DFT results

Compound	Symmetry	System	Method	Remark	Result
(100) SrAu$_{2}$ZnSn surface	I$\bar{4}$m2	6.6-Å-thick slab	DFT (LDA)	doubtful: it includes the strain energy of another functional's geometry	surface energy γ 1.12 J m⁻²
Y$_{2}$Pd$_{5}$SiGe	P4mm	-	MACE-MPA-0 (machine-learned potential)	-	bulk modulus B$_{0}$ 119 GPa
ThCs₂I₆(0001) slab	P-3m1	13.7 Å slab	DFT-HSE06	-	EA 2.37 eV
Mg2ZnGa9	P4/mmm	neutral Mg interstitial, 24-atom cell	DFT-PBEsol	-	electronic density of states near the Fermi level (within about 0.4 eV) 0.321 states/eV per atom